Simulation summary

- SiGe (space group P21/m), +1.2% biaxial strain in the (001) plane: Tersoff (force field) cell volume per atom 21.6 Å³ per atom